First-principles data

crystal & space group & system & theory & remark & result \\
\hline
monoclinic HfO2 & P21/c & C on O's site next to F on O's site, charge 0, spin 1/2, on the O site with 4 Hf at a mean 2.20 Å and the O site with 3 Hf at a mean 2.08 Å, about C1 symmetry, nucleus: Hf with 5 O at 2.07 to 2.17 Å, 1 F at 2.21 Å and 1 C at 2.23 Å, 2.23 Å from the atom with the most spin & hybrid DFT (HSE06) & this charge is never the stable one; the isotropic part lacks core polarization & hafnium-177 hyperfine interaction tensor eigenvalue closest to zero 83.6 MHz; hafnium-177 hyperfine interaction tensor eigenvalue with the middle absolute value 85.3 MHz; largest-magnitude principal value of the ¹⁷⁷Hf hyperfine tensor 122 MHz \\
amorphous Ga-Zn oxide (Ga:Zn = 1:2) & - & Ga atom (neighbours O at 1.80, 1.87, 1.88 and 1.88 Å; nearest metal Zn at 2.99 Å; 4.92 Å from the defect) at an O vacancy (charge +1; the missing O was bonded to 3 Ga; nearest metals Ga at 1.6 Å, Ga at 1.9 Å, Ga at 2.4 Å, Zn at 3.5 Å and Zn at 3.7 Å) & LAK on r2SCAN geometries & not checked against measurements; a learned potential made the glass; the isotropic part lacks core polarization; this form is never the stable one in HSE06 & isotropic hyperfine coupling a_iso of gallium-69 29.0 MHz; principal hyperfine parameter Aii(⁶⁹Ga), smallest by absolute value 26.1 MHz; ⁶⁹Ga hyperfine principal value (intermediate in magnitude) 26.2 MHz; ⁶⁹Ga HFC tensor principal value of greatest magnitude 34.7 MHz \\
Si-transfer step from adsorbed SiCH₃ to the Ir(111) surface, SiCH₃* → CH₃* + Si* & - & - & rev-vdW-DF2 & - & carbon-silicon distance in the activated complex (bond being broken) 2.18 Å; ν_imag of the transition state (magnitude, slab frozen) 258 cm^-1; transition-state net Bader charge of the adsorbate 0.85 e; zero-point energy correction to the forward activation energy -0.06 eV \\
gaseous Ta(NtBu)(NH2) & - & name: amido(tert-butylimido)tantalum & B2GP-PLYP-D3(BJ)//ωB97X-D3(BJ) & not checked against measurements & negative-ion vertical detachment energy 1.19 eV \\
dissociative electron ionisation of an isolated GeH₄ molecule giving neutral GeH₃, H⁺ and 2 outgoing electrons & - & - & r2SCAN-D4//ωB97X-D3(BJ) & not checked against measurements & thermochemical threshold Eth(0 K) 17.08 eV \\
a-Si₃N₄ with an areal density of 4.3 per nm² for NH₂ and 4.3 per nm² for NH & - & reaction N-H* + WCl5 → N-WCl4* + HCl at a full inhibitor layer of acetylacetone (enol) (bound by Hacac + NH2* → C5H7O2* + NH3; 3.4 per nm²), less one molecule per cell,, 1.16 nm² supercell, gas pressure 10 Pa & transition-state theory on optB88-vdW//r2SCAN+rVV10 & not checked against measurements; from a constrained structure, not a true saddle; its edge-sharing tetrahedra may be unusually reactive; one patch of a glass that a learned potential made; the slab has a lower form; the true top may be higher; with estimated vibrations & log10(r_net / s⁻¹) per site at 250 °C, competing reactions neglected -6.8; log10(r_net / s⁻¹) per site at 400 °C, competing reactions neglected -3.2; log10(r_net / s⁻¹) per site at 550 °C, competing reactions neglected -2.9 \\
polar Pca2₁ phase of ZrO₂ with 9.38 cat.% Cd and compensating vacancies on 4.69% of O sites & - & zero stress, single Zr₂₉Cd₃O₆₁ SQS, single domain, axis 1 ∥ long axis, axis 3 ∥ P (fluorite reference) & DFT (r2SCAN) & not checked against measurements; the polar phase is strongly distorted & C44 61 GPa; C55 52 GPa; C66 69 GPa \\
NiCp2 adsorbed on bare Si(100), with buckled dimers (p(2×2)) & - & 0.85 intact molecules per nm² & ωB97M-V//r2SCAN+rVV10 & the same calculation in r2SCAN+rVV10 missed its lab check; its spin isn't that in which it was relaxed; partly dissociated, with a bond stretched by over 18% & E_ads (negative for stable adsorption) -2.13 eV \\
SiOC(CF₃)(CHC(CF₃)(O))* → hfac* + Si* on the Cu(111) surface & - & hfac: hexafluoroacetylacetonate & optB88-vdW//rev-vdW-DF2 & the same calculation in rev-vdW-DF2 missed its lab check; only an estimate, as no saddle converged; the top lies below the separated reactants or products & ETS − EIS, with the adsorbed reactant as initial state 0.35 eV \\
amorphous In-Ga-Zn oxide (In:Ga:Zn = 1:3:6) & - & O atom (bonded to 2 Ga and 2 Zn at 1.83 to 2.21 Å), defect-free, quenched sample 2 & LAK on r2SCAN geometries & such values missed their lab check; a learned potential made the glass & ¹⁷O NMR quadrupolar coupling parameter C_Q -2.94 MHz \\
free pair of neutral nitrogen and tellurium atoms & - & state: lowest found, energy reference: free atoms & scalar-relativistic ωB97M-V & not checked against measurements & interatomic potential energy U(r) at r = 1 Å 66.67 eV; interatomic potential energy U(r) at r = 1.1 Å 40.24 eV; interatomic potential energy U(r) at r = 1.2 Å 22.90 eV; interatomic potential energy U(r) at r = 1.3 Å 11.87 eV; interatomic potential energy U(r) at r = 1.4 Å 5.083 eV; interatomic potential energy U(r) at r = 1.5 Å 1.080 eV \\
amorphous form of InGaZnO₄ & - & O atom (bonded to 2 In, 1 Ga and 1 Zn at 1.93 to 2.27 Å) (the higher in coupling of 2 such), quenched, defect-free, sample ID 6 & HSE06 on r2SCAN geometries & such values missed their lab check; a learned potential made the glass & ¹⁷O NMR quadrupolar coupling parameter C_Q 1.90 MHz \\
polar Pca2₁ phase of HfO₂ with 6.25 cat.% Y and compensating vacancies on 1.56% of O sites & - & (001) film, εxx = εyy = -1%, single SQS cell (Hf₃₀Y₂O₆₃) & r2SCAN+rVV10 & - & mean Born effective charge on Y atoms 3.97 e; mean Born effective charge on Hf atoms 5.17 e; mean Born effective charge on O atoms -2.59 e \\
monolayer SnSe in the SnS structure & - & at -2% strain along the zigzag axis with the other axis held, uniform polarization reversal at fixed lattice & HSE06 on r2SCAN+rVV10 geometries & not checked against measurements; not at this method's own saddle & E_barrier (polarization switching) 57.10 meV per 4-atom cell \\
SiO2 on Si0.75Ge0.25(001) strained to Si & - & Si atom (bonded to 2 Si at 2.34 to 2.35 Å and 1 Ge at 2.39 Å; 0.0 Å from the defect's centre; 0.7 Å into the Si0.75Ge0.25 from the interface) at a Si dangling bond (backed by two Si and one Ge, a model of the Pb1 centre) (charge -1; 0.7 Å into the Si0.75Ge0.25 from the interface) in a stack & r2SCAN ΔSCF on HSE06 geometries & atoms' shifts narrowly missed their lab check; one small model of the interface; the alloy is an ordered stand-in; the frozen core made Si's shifts 12% too large in test molecules & XPS binding-energy shift of Si 2p from the same atom's defect-free value -1.57 eV \\
amorphous SiO₂ with 4.1 OH/nm² & - & reaction O-H* + MoCl5 → O-MoCl4* + HCl at a full inhibitor layer of ethanol (bound by EtOH + OH* → C2H5O* + H2O; 3.4 per nm²), less one molecule per cell,, 1.45 nm² supercell & HSE06-D3(BJ)//r2SCAN+rVV10 & not checked against measurements; from a constrained structure, not a true saddle; one patch of a glass that a learned potential made; the slab has a lower form & TS energy relative to separated reactants -0.39 eV; activation barrier relative to the adsorbed state 0.73 eV; shift of the transition-state energy by the inhibitor, inhibited less uninhibited surface, each at its best site 0.12 eV \\
gas-phase DEA reaction ZrHCl₂ + e⁻ → ZrCl₂⁻ + H & - & - & B2GP-PLYP-D3(BJ)//ωB97X-D3(BJ) & not checked against measurements & thermochemical threshold Eth(0 K) 1.55 eV \\
the reaction SiH3I* → SiH2I* + H* on Si/Ti-terminated C54-TiSi2(131) (axes a < b < c) & - & - & rev-vdW-DF2 & this method missed its lab check; it probably has a faster way to split & ETS − EIS, with the adsorbed reactant as initial state 0.02 eV; ETS relative to the gas-phase reactant -1.74 eV \\
near-interface oxygen vacancy in a-SiO₂/a-InGaZnO₄ & - & layer: amorphous InGaZnO₄, distance from interface 2: 0.7 Å, bonded atoms: 1 In + 1 Si + 1 Zn & hybrid DFT (HSE06) & one site in one model; this method missed its lab check & isotropic In-115 hyperfine coupling constant of the atom with the largest spin density, charge state +1 7122.1 MHz \\
wurtzite ZnO & P6₃mc, No. 186 & nearest-neighbor N_O–V_Zn pair, charge 0, spin 1/2, about C1 symmetry, nucleus: Zn with 3 O at 1.96 to 2.02 Å and 1 N at 1.99 Å, 1.99 Å from the atom with the most spin & r2SCAN on HSE06 geometries & this charge is never the stable one; the sign means little, as η is near 1 & ⁶⁷Zn electric quadrupole coupling e²qQ/h -16.7 MHz \\
wurtzite Al₀.₆₇Sc₀.₃₃N(0001) film sandwiched between Ta-terminated TaC(111) electrodes under short-circuit conditions & - & 8-cation-layer film, minority cations ordered in zigzag chains, rocksalt TaC electrodes strained to the film lattice, monodomain with sharp interfaces, at the contact where P points away from the electrode & r2SCAN+rVV10 & not checked against measurements & areal density of Al(film)–Ta(electrode) contacts 21.7 per nm²; shortest contact distance between film Al and electrode Ta atoms 3.19 Å; ⟨d⟩ of Al(film)–Ta(electrode) contacts 3.20 Å \\
GaP & F-43m & interstitial Cu at the antiphase boundary on (110), after sliding sideways from the ideal structure, charge +1 & HSE06 on r2SCAN geometries (VASP) & not checked against measurements & E_seg at the most favorable fault site, negative for attraction to the fault 0.037 eV; E_seg at the most stable site near the fault, negative for binding -0.023 eV \\
pristine α-Al₂O₃(0001) & - & C atom (bonded to 3 H and C; C-C 1.48 Å) of intact adsorbed acetone, at a coverage of 0.73/nm² & r2SCAN ΔSCF on r2SCAN+rVV10 geometries & - & EB(C 1s) (adsorbate-free surface E_vac = 0, calibrated to one experimental line) 290.92 eV \\
Cl on O's site in amorphous In-Zn oxide (In:Zn = 1:1) & - & at an O site originally bonded to In at 2.10 Å, In at 2.14 Å, In at 2.17 Å, In at 2.18 Å, Fermi level at the conduction band minimum, against ½Cl2 and ½O2 & HSE06 (relaxed in HSE06) & a learned potential made the glass; not checked against measurements; one site in one model; includes a lasting rearrangement of the glass & energy of formation for charge state -1 4.26 eV \\
the reaction CH3CCHCCH* → CH2CCHCCH* + H* on Al/Co-terminated CoAl(110) & - & - & rev-vdW-DF2 & - & carbon-hydrogen distance in the activated complex (bond being broken) 1.55 Å; ν_imag of the transition state (magnitude, slab frozen) 847 cm^-1; transition-state net Bader charge of the adsorbate -1.92 e; zero-point energy correction to the forward activation energy -0.14 eV \\
ZB GaAs & - & Au_Ga, q = -2, without phonon-carrier scattering & PBEsol (partly with r2SCAN force constants) + T-matrix and Boltzmann transport & the same calculation in r2SCAN missed its lab check on dopants that give free carriers; the defect's scattering is probably a little low; from a small supercell, whose images affect the defect strongly & lattice thermal conductivity at room temperature for a defect concentration of 1 × 10¹⁷ cm⁻³ 35.8 W/mK; lattice thermal conductivity at room temperature for a defect concentration of 1 × 10¹⁸ cm⁻³ 34.8 W/mK; lattice heat conductivity for 1 × 10¹⁹ defects per cubic centimeter at room temperature 30.2 W/mK; lattice thermal conductivity at room temperature for a defect concentration of 1 × 10²⁰ cm⁻³ 18.9 W/mK; κph (T = 300 K, n_def = 1 × 10²¹ cm⁻³) 7.64 W/mK \\
the reaction AlBr2* → AlBr* + Br* on Al-terminated Al3Ta(110) & - & - & harmonic transition-state theory on r2SCAN+rVV10//rev-vdW-DF2 & the same calculation in rev-vdW-DF2 missed its lab check on barriers & log10 of the forward rate constant in s⁻¹ at 200 °C 5.0; log10 of the forward rate constant in s⁻¹ at 300 °C 6.3; log10 of the forward rate constant in s⁻¹ at 400 °C 7.2 \\
bare Ru(0001) slab & - & reaction [C2H3O2]* + Ti(NMe2)4 → NMe2* + [C2H3O2]Ti(NMe2)3* (Ti(NMe2)4 = tetrakis(dimethylamido)titanium) at a full inhibitor layer of acetic acid (bound by AcOH → C2H3O2* + ½ H2; 7.6 per nm²), 1.57 nm² supercell & optB88-vdW//r2SCAN+rVV10 & not checked against measurements; a surface atom is drawn up, over an unknown barrier; from a constrained structure, not a true saddle; its electronic state is in doubt & TS energy relative to separated reactants 5.16 eV; activation barrier relative to the adsorbed state 5.91 eV \\
GeAsSe & Pnna, No. 52 & Clᵢ & DD-RSH-CAM & a lower state may be missing; this method missed its lab check & (+/-) level relative to the valence band maximum 1.49 eV; (+/-) level's depth below the conduction band minimum 0.99 eV \\
B2 LuAu & Pm-3m, No. 221 & after r2SCAN structural relaxation & DFT (r2SCAN) & - & average carrier speed at the Fermi level 8.70 ×10⁵ m/s \\
amorphous In-Ga-Zn oxide (In:Ga:Zn = 2:3:1) & - & Ga atom (bonded to 5 O; 2.87 Å from the defect) at an O vacancy holding two H (charge +2; as one H on metal and a hydroxyl; the missing O was bonded to 1 In and 2 Ga; nearest metals Ga at 2.0 Å, In at 2.0 Å, Ga at 2.5 Å, Zn at 3.5 Å and Ga at 3.5 Å) & HSE06 on r2SCAN geometries & such values missed their lab check; a learned potential made the glass & ⁷¹Ga quadrupolar coupling constant C_Q -25.0 MHz \\
Mo(110) (clean surface) & - & Cl atom (in BCl2; bonded to B, and to Mo of the surface) of the adsorbed product of the step BCl3 → BCl2* + Cl*, at a coverage of 0.89/nm² & PBEsol ΔSCF on r2SCAN+rVV10 geometries & not checked against measurements; the product may have lower forms & ΔBE(Cl 2p3/2) vs. Cl bonded to B in BCl₃(g) (adsorbate-free surface work function Φ added) -2.84 eV \\